Simulation summary

crystal, system, functional, remark, result
bare TiN(100) surface, "reaction MoCl5 → MoCl4* + Cl* at a full inhibitor layer of butyltrihydroxysilane (bound by Si(nBu)(OH)3 → SiC4H11O3* + ½ H2; 5.6 per nm²), less one molecule per cell,, 1.78 nm² surface unit cell, gas-phase pressure of 10 Pa", transition-state theory on optB88-vdW//r2SCAN+rVV10, "not checked against measurements; a product has no bond to the surface, and might desorb; an unconfirmed saddle; with estimated vibrations", "lg(k_rev/s⁻¹), T = 400 °C 4.1"
clean (110) surface of tungsten, "reaction SiH(NMe2)3 → Si(NMe2)3* + H* (SiH(NMe2)3 = tris(dimethylamino)silane) at a full inhibitor layer of (dimethylamino)trimethylsilane (bound by SiMe3(NMe2) → SiC5H14N* + ½ H2; 2.0 per nm²), less one molecule per cell,, 1.48 nm² surface unit cell, gas-phase pressure of 10 Pa", transition-state theory on optB88-vdW//r2SCAN+rVV10, "not checked against measurements; from a constrained structure, not a true saddle; with estimated vibrations", "lg(k_rev/s⁻¹), T = 250 °C 8.4; lg of the reactive collision probability at the surface at 250 °C 0.0"
clean (110) surface of molybdenum, "reaction Mo(CO)6 → Mo(CO)5* + CO* at a full inhibitor layer of butyl(dimethylamino)dimethylsilane (bound by SiMe2(nBu)(NMe2) → SiC8H20N* + ½ H2; 2.0 per nm²), less one molecule per cell,, 1.54 nm² surface unit cell, gas-phase pressure of 10 Pa", transition-state theory on optB88-vdW//r2SCAN+rVV10, not checked against measurements; with estimated vibrations, "lg(k_rev/s⁻¹), T = 250 °C 9.4; lg of the reactive collision probability at the surface at 250 °C 0.0"
OH-terminated amorphous HfO2 (6.7 OH nm⁻²), "reaction Hf(NMe2)4 → HfC8H24N4(H)* (in which the surface's O-H bond parts, with what it took from the surface in brackets; Hf(NMe2)4 = tetrakis(dimethylamido)hafnium) at a full inhibitor layer of aniline (bound by aniline + OH* → C6H6N* + H2O; 4.2 per nm²), 1.19 nm² surface unit cell, gas-phase pressure of 10 Pa", transition-state theory on rev-vdW-DF2//r2SCAN+rVV10, "not checked against measurements; a product has no bond to the surface, and might desorb; one patch of a glass that a learned potential made; with estimated vibrations", "lg(k_rev/s⁻¹), T = 250 °C 3.1"